{"formula": "La2Si2P5H", "sg": "P2_1, monoclinic", "xc": "r2SCAN meta-GGA", "cell volume per atom [Å3/atom]": 20.6}
{"formula": "AgGaAl", "sg": "P3m1, trigonal", "xc": "r2SCAN meta-GGA", "cell volume per atom [Å3/atom]": 16.7}
{"formula": "Ba3CdCo2O6", "sg": "C2, monoclinic", "xc": "r2SCAN+U", "cell volume per atom [Å3/atom]": 17.7}
{"formula": "Au3ScO6", "sg": "P-1, triclinic", "xc": "r2SCAN meta-GGA", "cell volume per atom [Å3/atom]": 13.5}